First-principles data

1. Na3AgBr4 (space group Pm-3m, #221): r2SCAN+rVV10 (remark: without LO-TO splitting) top zone-centre optical mode 174 cm⁻¹